Q: What does r²SCAN give for an O atom (bonded to 2 In and 1 Zn at 1.98 to 2.10 Å) in a-InGaZnO4 at a low density of 5.53 g/cm³ (quenched, defect-free, sample ID 7) (remark: such values missed their lab check; a learned potential made the glass)?
A: The NQCC C_Q for ¹⁷O is 4.80 MHz and the η (EFG) is 0.60.